Q: What does HSE12 give for a freestanding sheet of Pb₂SeTe?
A: The CBM depth below vacuum is 3.22 eV.